r2SCAN predicts that substitutional As on the O site in corundum-type gallium oxide (charge state -1) has a shortest As–Ga distance around As (×2) of 2.20 Å, a stretching force constant between arsenic and each of its 2 nearest gallium atoms of 16.5 eV/Å², an As–Ga distance (3rd to 4th nearest Ga atoms) of 2.26 Å and a k<sub>stretch</sub>(As–Ga) for the 3rd–4th nearest Ga of 13.1 eV/Å².